ωB97M-V//ωB97X-D3(BJ) run on gaseous RhOI, name: iodooxorhodium finished: spin multiplicity of the ground state = 3
rev-vdW-DF2 run on clean Cu(111), ordered monolayer of the thiol C4H10S (R-SH → RS* + ½ H2, R = butyl), Γ = 3.64 molecules nm⁻², 1/cell (remark: without the metal adatoms that real thiolates bind) finished: number of gauche dihedrals in the tail chains = 0 per cell, mean count of surface attachment bonds = 3 per molecule, average adsorbate–substrate bond length d(S–Cu) = 2.48 Å